amorphous oxide of In and Zn in the atomic ratio 2:1, O atom (bonded to 3 In; 2.70 Å from the defect) at an O vacancy (charge 0; the missing O was bonded to 3 In and 1 Zn; nearest metals In at 1.7 Å, Zn at 1.8 Å, In at 2.2 Å, In at 3.0 Å and In at 3.3 Å) by HSE06 on r2SCAN geometries (remark: such values missed their lab check; a learned potential made the glass; it may ionize in a larger cell) -> C_Q (e²qQ/h) of ¹⁷O -3.65 MHz
clean Cu(111), bis(ethylcyclopentadienyl)ruthenium adsorbed on a full inhibitor layer of ethanethiol (bound by EtSH → C2H5S* + ½ H2; 6.1 per nm²), A = 1.48 nm² per cell by r2SCAN+rVV10 -> closest approach of the molecule's C to any inhibitor H atom 2.65 angstrom, h(Ru) of the precursor above the uppermost heavy atom of the unperturbed layer 3.6 angstrom, net Bader charge on the adsorbed molecule 0.01 e
amorphous 1:4:1 indium-gallium-zinc oxide, O atom (bonded to 1 In and 3 Ga; to 1 In and 2 Ga without the defect; 3.33 Å from the defect) at an O vacancy holding one H (charge -1; as H on metal; the missing O was bonded to 1 In and 2 Ga; nearest metals Ga at 1.7 Å, In at 1.8 Å, Ga at 2.3 Å, Ga at 3.2 Å and Ga at 3.3 Å) by LAK on r2SCAN geometries (remark: such values missed their lab check; a learned potential made the glass; metals trap two of the electrons, and in HSE06 such forms are almost never as stable as charge +1) -> C_Q (e²qQ/h) of ¹⁷O 2.71 MHz
H-terminated Ge(111) (one H per surface Ge atom), etch step (*Ge)3GeH + HF(g) → (*Ge)2GeHF + *GeH (HF breaking the Ge-Ge back bond), simulation cell of 1.25 nm² by HSE06-D3(BJ)//r2SCAN+rVV10 (remark: r2SCAN+rVV10 missed its lab check on barriers) -> E_act (adsorbed reactants → TS) 2.12 eV, E(TS) − E(separated reactants) 1.97 eV, ΔE‡_rev 1.22 eV
glassy InGaZnO4, O atom (bonded to 1 In, 1 Ga and 1 Zn; to 2 In, 1 Ga and 1 Zn without the defect; 3.82 Å from the defect) at an O vacancy holding two H (charge 0; as two H on metals; the missing O was bonded to 1 In, 1 Ga and 1 Zn; nearest metals Ga at 1.8 Å, Zn at 2.2 Å, In at 2.3 Å, Zn at 2.8 Å and Ga at 3.6 Å) by LAK on r2SCAN geometries (remark: such values missed their lab check; a learned potential made the glass; includes a lasting rearrangement of the glass) -> C_Q (e²qQ/h) of ¹⁷O -2.37 MHz
adsorbate-free (111) surface of CoSi2 with Si/Co/Si as its top three atomic layers, Si atom (in H7NSi3; bonded to 2 H and N, and to Co of the surface; one of 2 alike) of reacted trisilylamine (split into H7NSi3 (on Co and Si), H (on Co) and H (on Co and Si)), 0.91 nm⁻² coverage by r2SCAN ΔSCF on r2SCAN+rVV10 geometries (remark: its lab check passed, but had no case like this; other products may be lower) -> Si 2p3/2 BE (vs. EF, one-point calibration to experiment) 100.34 eV, silicon 2p3/2 core-electron binding energy shift (ΔCEBE) from the same level in the substrate 0.95 eV, Si 2p3/2 CLS in the initial-state approximation, relative to the substrate peak 0.19 eV, screening component of the substrate-referenced silicon 2p3/2 binding-energy shift 0.76 eV
argutite (GeO2), W at an interstitial site by DFT-r2SCAN (remark: the guest may have taken a host atom's site; this charge state isn't settled) -> nearest-neighbor W-O distance (charge state +6) 1.80 angstrom, nearest-neighbor W-O distance (charge state +5) 1.84 angstrom
wurtzite GaN (P63mc), As on N's site next to a vacancy of Ga, charge -2, spin 1/2, about Cs symmetry, nucleus: Ga with 4 N at 1.87 to 1.98 Å, 3.09 Å from the atom with the most spin, mean of 3 alike by PBEsol on HSE06 geometries (remark: the isotropic part lacks core polarization) -> ⁶⁹Ga isotropic hyperfine coupling -17.1 MHz, Ga-69 dipolar hyperfine constant A_dip (A∥ = A_iso + 2A_dip) 0.63 MHz
ordered Hf0.5Zr0.5O2 (#7), H at an interstitial site complexed with Mg replacing Hf, chemically ordered alloy, most stable configuration at every charge state by DFT-HSE06 (remark: the pair may not be bound; not checked against measurements) -> defect level E(-1/-3) − Ev, hydrostatic strain with ΔV/V₀ = -1.5% 4.491 eV, defect level E(-1/-3) − Ev, hydrostatic strain with ΔV/V₀ = +1.5% 4.405 eV, Fermi level above EV at which the stable charge state changes between -1 and -3, with -2% biaxial strain in the (001) plane 4.468 eV, Fermi level above EV at which the stable charge state changes between -1 and -3, with +2% biaxial strain in the (001) plane 4.411 eV, CTL (-1/-3) referenced to the valence band edge at -1% strain, uniaxial loading along [100] 4.418 eV, CTL (-1/-3) referenced to the valence band edge at +1% strain, uniaxial loading along [100] 4.467 eV
single Al atom on freestanding 1H-MoS2 monolayer with one S vacancy in the top S layer, adatom arriving from the upper side, at its relaxed position, 80-atom periodic layer by r2SCAN+rVV10 -> ε_HOMO relative to E_vac on the atom's side -5.80 eV, LUMO energy relative to the vacuum level on the atom's side -4.94 eV
oxygen vacancy (V_O) close to the interface between amorphous SiO2 and amorphous InGaZnO4 (model 2), 5.3 Å into the amorphous SiO2 from interface 2, total charge 0, reaction: Si-Si + H2 → Si-H + H-Si by HISS (remark: one path at one site in one model; may include a change elsewhere in the stack; not checked against measurements) -> Ea,fwd 1.73 eV, activation energy for the reverse reaction, Ea,r 3.78 eV, ΔE = E_final − E_initial -2.05 eV
gaseous SiCl2(NH2)2, name: diaminodichlorosilane by B2GP-PLYP-D3(BJ)//ωB97X-D3(BJ) (remark: not checked against measurements) -> IP_vert 10.29 eV, adiabatic ionization energy 9.39 eV
shorted FeCAP made of (001)-oriented Pca21 Hf0.5Zr0.5O2 and (111)-oriented, titanium-terminated TiN electrodes, ordered-alloy film of 8 cation layers, rocksalt TiN strained to the film lattice, monodomain with sharp interfaces, P relative to cubic fluorite, 1/2 F added per outermost cation at the top interface, P directed toward the top electrode by PBEsol on r2SCAN+rVV10 geometries (remark: not checked against measurements; sensitive to spin) -> electric field across the film thickness (negative when opposing the polarisation) -0.8 MV/cm
bixbyite In2O3 (#206), Ge replacing In, Wyckoff 8a site with 6 O neighbours, mean distance 2.18 Å, chemical potentials set to the elemental phases by DFT-HSE06 (remark: not checked against measurements) -> defect formation energy E^f for a mid-gap Fermi level -0.91 eV, energetically most favorable charge state, Fermi level halfway between VBM and CBM 1 e, defect formation energy ΔHD,q (q = +1, EF = EV) -2.21 eV
amorphous In-Ga-Zn oxide (In:Ga:Zn = 1:1:2), Zn atom (bonded to 3 O; to 4 O without the defect; 1.60 Å from the defect) at an O vacancy holding one H (charge -1; as H on metal; the missing O was bonded to 2 In and 2 Zn; nearest metals Zn at 1.6 Å, In at 1.9 Å, Zn at 2.3 Å, In at 2.8 Å and Zn at 3.5 Å) by LAK on r2SCAN geometries (remark: such values missed their lab check; a learned potential made the glass; metals trap two of the electrons, and in HSE06 such forms are almost never as stable as charge +1) -> electric quadrupole interaction constant C_Q(⁶⁷Zn) -13.6 MHz
AlH2(EtCp) adsorbed on Al-terminated RuAl(100) by detailed balance with unit sticking on RPBE//rev-vdW-DF2 (remark: the same calculation in rev-vdW-DF2 missed its lab check on binding energies) -> log10 of the rate constant for desorption in s⁻¹ at 200 °C 3.7, log10 of the rate constant for desorption in s⁻¹ at 300 °C 6.3, log10 of the rate constant for desorption in s⁻¹ at 400 °C 8.1
gas-phase electron-impact dissociative ionization SnH(NH2)3 + e⁻ → NH2⁺ + SnH(NH2)2 + 2e⁻ by ωB97M-V//ωB97X-D3(BJ) (remark: not checked against measurements) -> thermodynamic threshold energy at 0 K 14.27 eV
wurtzite ZnO (#186), Mn replacing Zn, Δμi = 0 for all elements, relative to the elemental phases by rev-vdW-DF2 with HSE06 band edges (remark: not checked against measurements) -> defect formation energy E^f for a mid-gap Fermi level -0.30 eV, energetically most favorable charge state, Fermi level halfway between VBM and CBM 1 e
the reaction RhCp(CO)2* + O* → Rh(cyclo[CCHCHCHCH])(CO)2* + OH* on Rh(111) precovered with 10.2 O per nm², 1.57 nm² cell by r2SCAN+rVV10//rev-vdW-DF2 (remark: the same calculation in rev-vdW-DF2 missed its lab check on clean surfaces' barriers; the slab's lower magnetic state isn't used) -> activation barrier with respect to the separately adsorbed reactants 1.85 eV
Al(CH3)3 adsorbed on Al-terminated γ-TiAl(110) by rev-vdW-DF2 (remark: some starts fell apart, so it may be short-lived) -> shortest Al-Al bond length at the adsorbate/surface interface 2.67 angstrom, shortest interfacial Al–Ti bond, adsorbate Al to surface Ti 2.90 angstrom, shortest interfacial C–Al bond, adsorbate C to surface Al 2.25 angstrom, max. Al-C bond length (adsorbate) 2.18 angstrom
ZrSiO4 (#141), H at an interstitial site complexed with F replacing O, lowest-energy configuration for each charge state by DFT-r2SCAN (remark: not checked against measurements) -> relaxation volume for q = -1, EF at the VBM 5.8 Å3, relaxation volume ΔV_rel of the -1 charge state, Fermi energy at the conduction band edge 1.3 Å3
clean Ru(0001), reaction HfCp2Cl2 → Hf(C5H5)2Cl* + Cl* (HfCp2Cl2 = dichlorobis(cyclopentadienyl)hafnium) at a full inhibitor layer of (dimethylamino)trimethylsilane (bound by SiMe3(NMe2) → SiC5H14N* + ½ H2; 1.9 per nm²), less one molecule per cell,, A = 1.57 nm² per cell by r2SCAN+rVV10 (remark: not checked against measurements; from a constrained structure, not a true saddle) -> apparent barrier (transition state vs. separated reactants) -1.32 eV, surface reaction barrier starting from the adsorbed state 0.54 eV, ΔE‡ shift of the TS level by the inhibitor (inhibited − uninhibited, best site on each) 0.93 eV
the aqueous cleavage of the Si-Ge bond of SiHF2-GeH3 (a cluster model of SiGe) by HF2⁻, 3 further explicit waters, etchant at 1 mol/L, associative path by PBE0-D3(BJ)/SMD//B3LYP-D4 (remark: this method missed its lab check; the change with temperature is unreliable; ωB97M-V's barriers for Ge and SiGe are far above those from measured etch rates) -> log10 k (Eyring, per bond, k in s⁻¹, 80 °C, 1 M etchant) 5.2
gas-phase dissociative ionization e⁻ + BH(OMe) → BH⁺ + OCH3 + 2 e⁻ by PBE0-D3(BJ)//ωB97X-D3(BJ) (remark: not checked against measurements) -> thermodynamic threshold energy at 0 K 14.79 eV
NiSi2, (221) surface plane, fluorite structure, unreconstructed, stoichiometric, vicinal to (111), terraces terminated by a complete Si-Ni-Si trilayer, most stable edge termination in PBEsol at mid-range chemical potentials, lowest-coordinated atom 6-fold Ni by r2SCAN+rVV10 on rescaled PBEsol geometries (remark: not checked against measurements) -> specific surface energy 1.44 J m-2
vacancy-compensated Sr-doped Pca2₁ Hf0.5Zr0.5O2, Sr on 3.12% of cation sites and vacancies on 1.56% of O sites, (111) film, 0% epitaxial strain, one Zr16Hf15SrO63 SQS supercell by r2SCAN+rVV10 -> effective CN of O 3.4, mean bond length around O 2.137 angstrom
elementary step *CH3C(O)CHC(CH2)O → *CH3CCHC(CH2)O + *O over Sc/Si-terminated ScSi(010) (lattice parameters ordered c < a < b) by optB88-vdW//rev-vdW-DF2 (remark: the same calculation in rev-vdW-DF2 missed its lab check; the program warned about an electronic state; the surface itself rearranges) -> activation energy from the adsorbed reactant 1.22 eV
pseudomorphic Zn overlayer on Ag(100) by r2SCAN+rVV10 (remark: this method missed its lab check on wetting) -> differential formation energy per atom of monolayer 1, unstrained bulk metal reference (wetting if negative) 0.04 eV, incremental formation energy per atom of layer 2 vs. unstrained bulk metal -0.04 eV, incremental formation energy per atom of layer 3 vs. unstrained bulk metal 0.05 eV, Δγ = (EML/sub − E_sub − N E_bulk)/A 0.09 J m-2, first-layer binding energy per atom with respect to isolated gas-phase atoms (positive if bound) 1.64 eV, energy per atom for the first ML to go subsurface, under the outermost substrate layer -0.15 eV
AlSb (#216), Ti substituting for Al at an intrinsic stacking fault (ISF) on (111), q = +1 by HSE06 on r2SCAN geometries (VASP) (remark: not checked against measurements; uncertain by about 0.005 eV from the potential step across the fault) -> dopant segregation energy at the site closest to the fault plane, taken from the side of the polar fault with the lower dopant energy, negative values meaning segregation is favored -0.044 eV
β-Ga2O3:Hf (C2/m) with [Hf] = 3.2×10²¹ cm⁻³ (8.33% of the Ga sites), ordered neutral dopants, site CN = 6 (O neighbors), undoped-host lattice (r2SCAN), w/o SOC by LAK on r2SCAN geometries (remark: not checked against measurements) -> ratio of free-electron concentration to dopant concentration 1
gaseous RuFCl3⁺, doublet, cation of: trichlorofluororuthenium by ωB97X-D3(BJ) -> min. Hirshfeld spin on one Cl atom 0.11, maximum Hirshfeld net spin (α − β) at any one chlorine centre 0.12
Pd2Si (#189), Pd-rich by 0.2 at.% by PBEsol + dilute-defect thermodynamics (remark: the same calculation in r2SCAN missed its lab check on diffusion in compounds; a lower path may exist; may not be converged with the cell's size; the crystal distorts easily, so it may depend on the cell) -> effective activation energy for diffusion in the basal plane via the Pd antisite-vacancy pair at 300 °C (formation + migration) 2.41 eV